DFT results

crystal & space group & case & functional & remark & result \\
\hline
o-HfO$_{2}$ & Pca2$_{1}$ & Hf-site Pd (Pd$_{Hf}$) & DD-RSH-CAM & - & distance from the Pd atom to its nearest neighbour, O (charge -4) 2.06 Å; displacement of the Pd atom from the lattice site (charge -4) 1.15 Å \\
baddeleyite (ZrO$_{2}$) & - & Zr-site Pd (Pd$_{Zr}$) & DD-RSH-CAM & - & distance from the Pd atom to its nearest neighbour, O (charge -3) 2.10 Å; displacement of the Pd atom from the lattice site (charge -3) 0.73 Å; distance from the Pd atom to its nearest neighbour, O (charge -4) 1.95 Å; displacement of the Pd atom from the lattice site (charge -4) 1.28 Å \\
α-SnO & - & Sn-site Pd (Pd$_{Sn}$) & DD-RSH-CAM & this charge state isn't settled & distance from the Pd atom to its nearest neighbour, O (charge -2) 2.40 Å; displacement of the Pd atom from the lattice site (charge -2) 1.52 Å \\
rutile SnO2 & P42/mnm & interstitial Pd & DD-RSH-CAM & - & distance from the Pd atom to its nearest neighbour, O (charge +4) 1.91 Å; distance from the Pd atom to its nearest neighbour, O (charge +3) 1.91 Å; distance from the Pd atom to its nearest neighbour, O (charge +2) 1.93 Å; distance from the Pd atom to its nearest neighbour, O (charge +1) 2.03 Å \\
hexagonal La$_{2}$O$_{3}$ & P-3m1 & La-site Pd (Pd$_{La}$) & DFT-r2SCAN & - & distance from the Pd atom to its nearest neighbour, O (charge +2) 1.97 Å; displacement of the Pd atom from the lattice site (charge +2) 0.86 Å; distance from the Pd atom to its nearest neighbour, O (charge +1) 2.10 Å; displacement of the Pd atom from the lattice site (charge +1) 0.30 Å; distance from the Pd atom to its nearest neighbour, O (charge -1) 2.01 Å; displacement of the Pd atom from the lattice site (charge -1) 1.13 Å \\